formula & case & method & remark & mean ICOHP of the intact back bonds to Ta before the modification (surface O bonded to 1 H of the added atoms) [eV] & mean ICOHP of the intact back bonds to Ta after the modification (surface O bonded to 1 H of the added atoms) [eV] \\
\hline
OH-terminated a-Ta$_{2}$O$_{5}$ with 4.7 HF/nm² adsorbed (rearranged structure) & surface area of 1.27 nm² per cell & r2SCAN+rVV10 & a rebuilt layer, which a real surface needn't reach; from a provisional projection; one patch of a glass that a learned potential made & -6.42 & -4.97 \\